CH adsorbed on Ru(0001) precovered with 3.9 CN per nm² (1.02 nm² cell) was studied in rev-vdW-DF2, where its smallest bond length between C of the adsorbate and Ru of the surface equals 1.97 Å and its d(C–H) in the adsorbate equals 1.10 Å.